First-principles data

trigonal TiSi$_{3}$C$_{4}$ in P3m1, No. 156 was studied in rev-vdW-DF2, where its volume per atom equals 11.1 Å3/atom.
Within PET-OMAD-S (machine-learned potential), hexagonal Pt$_{2}$Ge in P6$_{3}$/mmc, No. 194 (external pressure of 15 GPa) is found to have a volume per atom of 14.2 Å3/atom.
tetragonal La$_{3}$Zr$_{3}$In$_{2}$C$_{2}$ in P$\bar{4}$m2, No. 115 was studied in DFT (r2SCAN), where its volume per atom equals 23.4 Å3/atom.
Within rev-vdW-DF2, monoclinic ZrWS$_{4}$ in P2/m, No. 10 (external pressure of 0.5 GPa) is found to have a volume per atom of 19.2 Å3/atom.